{"formula": "lanthanum calcium oxyborate", "sg": "Cm, no. 8", "case": "Mg substituting for La (Mg_La)", "xc": "r2SCAN with HSE06 band edges", "unpaired electrons (charge +2)": 1, "unpaired electrons (charge +1)": 0.00, "unpaired electrons (charge 0)": 1, "unpaired electrons (charge -1)": 0.00}
{"formula": "Mg4Sb2O9", "sg": "P-3c1, no. 165", "case": "Mg interstitial (Mg_i), in the growth limit that most favours this defect", "xc": "r2SCAN with HSE06 band edges", "remark": "further charges may be stable", "formation energy with Fermi level in mid gap [eV]": 0.96}
{"formula": "barium hafnium oxide BaHf2O5", "sg": "C2/m, no. 12", "case": "Al substituting for Hf (Al_Hf), Wyckoff site 4i, x = 0.29, y = 0, z = 0.13", "xc": "r2SCAN with HSE06 band edges", "unpaired electrons (charge +1)": 0.00, "unpaired electrons (charge 0)": 1, "unpaired electrons (charge -1)": 0.00}
{"formula": "Zn2Si2SbAs3", "sg": "C2, no. 5", "case": "Al substituting for Si (Al_Si), in the growth limit that most favours this defect", "xc": "r2SCAN with HSE06 band edges", "formation energy with Fermi level in mid gap [eV]": -0.07}